Q: What does LDA on r²SCAN geometries give for slip by 1/2[1-10] on (111) in cubic gallium antimonide in F4̄3m, cubic (shuffle-set slip, εzz = +3% (z along the slip-plane normal), with the work term for the corresponding constant stress) (remark: not checked against measurements)?
A: The unstable stacking energy, atoms relaxed laterally as well as along the fault normal is 826 mJ/m².

Q: What does LDA on r²SCAN geometries give for slip by 1/3[-12-10] on (10-10) in BeO in P63mc (between atomic planes 1.55 Å apart, under 2% compressive biaxial strain in the plane) (remark: not checked against measurements)?
A: The unstable stacking energy, atoms relaxed laterally as well as along the fault normal is 2605 mJ/m².

Task: estimate the LDA on r²SCAN geometries result for slip by 1/2[1-10] on (111) in tetragonal AuCu in P4/mmm, tetragonal (remark: not checked against measurements).
Answer: unstable stacking-fault energy, relaxed only along the normal 573 mJ/m²

Task: estimate the LDA on r²SCAN geometries result for slip by 1/2[1-10] on (111) in cubic scandium trialuminide in Pm3̄m, cubic (glide-plane interlayer distance 2.34 Å, biaxially stretched by 2% parallel to the slip plane) (remark: not checked against measurements).
Answer: unstable stacking energy, atoms relaxed laterally as well as along the fault normal 710 mJ/m²

Q: What does r²SCAN give for slip by 1/2[1-11] on (110) in cubic ruthenium monosilicide in Pm3̄m, cubic (remark: not checked against measurements; the energy rises all the way to the end)?
A: The unstable stacking-fault energy, relaxed only along the normal is 1467 mJ/m² and the fraction of the full slip at which the generalized stacking fault energy peaks, relaxed only along the normal is 1.

Task: estimate the HSE06 on r²SCAN geometries result for slip by 1/2[1-10] on (111) in cubic zinc sulfide in F4̄3m, cubic (shuffle-type slip, 2×10²⁰ h⁺/cm³ of free carriers) (remark: not checked against measurements).
Answer: unstable stacking energy, atoms relaxed laterally as well as along the fault normal 834 mJ/m²

Q: What does r²SCAN give for slip by 1/3[1-100] on (0001) in hexagonal silicon carbide in P6₃mc, hexagonal (6H polytype, glide set, 3% out-of-plane tensile strain, generalized stacking fault enthalpy at that constant normal stress) (remark: not checked against measurements)?
A: The unstable stacking-fault energy, relaxed only along the normal is 2923 mJ/m², the fraction of the full slip at which the generalized stacking fault energy peaks, relaxed only along the normal is 0.5, the maximum restoring stress, relaxation along the plane normal only is 52.52 GPa and the generalised stacking fault energy at complete slip, with relaxation restricted to the normal direction is 2.1 mJ/m².

Q: What does LDA on r²SCAN geometries give for slip by 1/2[1-11] on (110) in cubic molybdenum in Im3̄m, cubic (ε⊥ = −3% (tension positive), energies as enthalpies at the resulting constant normal stress) (remark: not checked against measurements)?
A: The unstable stacking-fault energy, relaxed only along the normal is 1711 mJ/m².

Task: estimate the HSE06 on r²SCAN geometries result for slip by 1/2[1-10] on (111) in cubic zinc telluride in F4̄3m, cubic (on the shuffle plane, slip plane compressed equibiaxially by 2%) (remark: not checked against measurements).
Answer: unstable stacking energy, atoms relaxed laterally as well as along the fault normal 646 mJ/m²

Q: What does LDA on r²SCAN geometries give for slip by 1/2[1-10] on (111) in GaAs in F-43m (in the shuffle set, with 10×10²⁰ free holes per cm³) (remark: not checked against measurements)?
A: The unstable stacking energy, atoms relaxed laterally as well as along the fault normal is 1070 mJ/m².

Q: What does LDA on r²SCAN geometries give for slip by [001] on (110) in cubic GaNi in Pm3̄m, cubic (remark: not checked against measurements)?
A: The unstable stacking energy, atoms relaxed laterally as well as along the fault normal is 375 mJ/m².

Task: estimate the PBEsol on r²SCAN geometries result for slip by 1/2[1-11] on (110) in cubic PdCu in Pm3̄m, cubic (remark: not checked against measurements).
Answer: unstable stacking-fault energy, relaxed only along the normal 484 mJ/m² and generalised stacking fault energy at complete slip, with relaxation restricted to the normal direction 158 mJ/m²

Task: estimate the LDA on r²SCAN geometries result for slip by 1/3[1-100] on (0001) in hexagonal titanium in P6₃/mmc, hexagonal (3% tensile strain normal to the plane, including the work done against the constant normal stress) (remark: not checked against measurements; the true top may lie between two points).
Answer: unstable stacking-fault energy, relaxed only along the normal 365 mJ/m² and generalised stacking fault energy at complete slip, with relaxation restricted to the normal direction 308 mJ/m²

Q: What does LDA on r²SCAN geometries give for slip by [010] on (001) in Cu3Ge in Pmmn (between atomic planes 1.48 Å apart, axes b < c < a) (remark: not checked against measurements; the true top may lie between two points)?
A: The unstable stacking energy, atoms relaxed laterally as well as along the fault normal is 854 mJ/m².

Q: What does HSE06 on r²SCAN geometries give for slip by 1/6[11-2] on (111) in cubic silicon in Fd3̄m, cubic (glide set, p = 10×10²⁰ cm⁻³) (remark: not checked against measurements)?
A: The unstable stacking-fault energy, relaxed only along the normal is 1588 mJ/m² and the generalised stacking fault energy at complete slip, with relaxation restricted to the normal direction is 39.6 mJ/m².

Task: estimate the PBEsol on r²SCAN geometries result for slip by 1/2[1-10] on (111) in cubic indium arsenide in F4̄3m, cubic (shuffle set) (remark: not checked against measurements).
Answer: unstable stacking energy, atoms relaxed laterally as well as along the fault normal 660 mJ/m²

Q: What does r²SCAN give for slip by [010] on (001) in tetragonal indium in I4/mmm, tetragonal (remark: not checked against measurements)?
A: The unstable stacking-fault energy, relaxed only along the normal is 14.9 mJ/m², the fraction of the full slip at which the generalized stacking fault energy peaks, relaxed only along the normal is 0.25 and the maximum restoring stress, relaxation along the plane normal only is 0.35 GPa.

Q: What does r²SCAN give for slip by 1/6[11-2] on (111) in cubic gallium phosphide in F4̄3m, cubic (glide-set slip) (remark: not checked against measurements)?
A: The unstable stacking-fault energy, relaxed only along the normal is 1437 mJ/m², the fraction of the full slip at which the generalized stacking fault energy peaks, relaxed only along the normal is 0.5, the maximum restoring stress, relaxation along the plane normal only is 21.27 GPa and the generalised stacking fault energy at complete slip, with relaxation restricted to the normal direction is 46.4 mJ/m².

Q: What does PBEsol on r²SCAN geometries give for slip by 1/2[1-11] on (110) in cubic BeCu in Pm3̄m, cubic (remark: not checked against measurements)?
A: The unstable stacking energy, atoms relaxed laterally as well as along the fault normal is 723 mJ/m².

Q: What does LDA on r²SCAN geometries give for slip by 1/6[11-2] on (111) in cubic boron nitride in F4̄3m, cubic (glide set, p = 10×10²⁰ cm⁻³) (remark: not checked against measurements)?
A: The unstable stacking-fault energy, relaxed only along the normal is 3311 mJ/m² and the generalised stacking fault energy at complete slip, with relaxation restricted to the normal direction is 187 mJ/m².

Task: estimate the r²SCAN result for slip by 1/2[1-10] on (111) in cubic cobalt disilicide in Fm3̄m, cubic (interlayer distance across the slip plane: 1.53 Å) (remark: not checked against measurements).
Answer: unstable stacking energy, atoms relaxed laterally as well as along the fault normal 1620 mJ/m² and normalized displacement at the GSFE curve maximum, with sideways relaxation also allowed 0.5

Q: What does r²SCAN give for slip by 1/3[-12-10] on (10-11) in hexagonal beryllium in P6₃/mmc, hexagonal (remark: not checked against measurements)?
A: The unstable stacking-fault energy, relaxed only along the normal is 1771 mJ/m², the fraction of the full slip at which the generalized stacking fault energy peaks, relaxed only along the normal is 0.5 and the maximum restoring stress, relaxation along the plane normal only is 26.04 GPa.

Task: estimate the PBEsol on r²SCAN geometries result for slip by 1/2[1-10] on (111) in cubic zinc selenide in F4̄3m, cubic (on the shuffle plane, slip plane compressed equibiaxially by 2%) (remark: not checked against measurements).
Answer: unstable stacking-fault energy, relaxed only along the normal 766 mJ/m²

Task: estimate the RPBE on r²SCAN geometries result for slip by 1/2[1-10] on (111) in cubic purple plague in Fm3̄m, cubic (narrowly spaced planes, interplanar spacing 0.87 Å) (remark: not checked against measurements).
Answer: unstable stacking-fault energy, relaxed only along the normal 1722 mJ/m²